Calculated properties

| formula | symmetry | system | functional | remark | theoretical bandgap [eV] | expt. |
|---|---|---|---|---|---|---|
| Al$_3$As$_2$Sb | Pmn2$_1$ | (010)-oriented surface, d$_{slab}$ = 12.4 Å | rVV10 | - | 0.80 | - |
| InAu$_2$Ni | - | (100) thin film, approximately 8 Å in thickness, {110}-oriented in the parent tetragonal frame, silver in place of the outermost indium | HSE06 | - | 0.00 | - |
| HfTeH$_2$ | R3m | (11$\bar{2}$0)-oriented surface, d$_{slab}$ = 7.1 Å | sX-LDA | - | 1.28 | - |
| Co$_3$Cr | - | (0001) thin film, approximately 8 Å thick | r²SCAN | doubtful | 0.00 | - |
| CoCr$_3$ | Cmcm | - | PBEsol | doubtful | 0.00 | - |
| MoSnSe$_3$Te | Pm | - | HSE12s | - | 0.00 | - |
| Sr3PtAlIn2Sn2 | Amm2 | - | HSE06 | - | 0.00 | - |
| TaVB4 | P6/mmm | (11-20) surface, 6.1 Å film | optPBE-vdW | - | 0.00 | - |
| Be2SeTe | I-42d | (110) surface, 5.7 Å film | PBEsol+D3 | - | 1.35 | - |
| ordered Hf$_{0.5}$Zr$_{0.5}$O$_2$ | Pc | (010)-oriented surface, d$_{slab}$ = 10.1 Å | PBE0@PBE | - | 6.01 | - |
| Ni$_4$Pt$_2$Co | R3m | (11$\bar{2}$0)-oriented surface, d$_{slab}$ = 6.5 Å | r²SCAN | - | 0.00 | - |
| Zn$_4$HgSTe$_4$ | Imm2 | (100)-oriented surface, d$_{slab}$ = 6.4 Å | r²SCAN | - | 1.93 | - |
| MgBe2Se3 | Cc | - | revTPSS | - | 2.74 | - |
| CaZr4Zn5 | P4/mmm | (110) surface, 9.5 Å film | HSE06 | - | 0.00 | - |
| ZnSc$_2$ | I4/mmm | (100)-oriented surface, d$_{slab}$ = 9.8 Å | HISS | - | 0.00 | - |
| GaTi | I4$_1$/amd | - | SCAN+rVV10 | - | 0.00 | - |
| Al$_2$GaLa$_2$Ge | P$\bar{6}$m2 | (11$\bar{2}$0)-oriented surface, d$_{slab}$ = 4.3 Å | HSE06 | - | 0.00 | - |
| BiSnIn | P3m1 | (11$\bar{2}$0)-oriented surface, d$_{slab}$ = 6.8 Å | HSE12s | - | 0.00 | - |
| Pb$_2$AcNaS$_4$ | I4/mmm | - | HSEsol | - | 1.32 | - |
| Cu$_3$Pt$_4$ | I4/mmm | - | HSE06 | - | 0.00 | - |
| Mo$_3$Zr$_2$Ge$_4$ | P2$_1$/c | (010)-oriented surface, d$_{slab}$ = 10.2 Å | PBEsol | - | 0.00 | - |
| ordered In$_{0.4}$Ga$_{0.6}$P | I$\bar{4}$m2 | - | PBEsol | - | 1.08 | In0.4Ga0.6P (alloy, F-43m): band gap 1.85 eV (approximate, 30-35 nm film made by In ion implantation into GaP(111) and annealing) |
| Ca$_8$Sr$_4$Ba | C2/m | (100)-oriented surface, d$_{slab}$ = 18.9 Å | HSE06 | - | 0.00 | - |
| RuMoV | P4/nmm | - | SOGGA | - | 0.00 | - |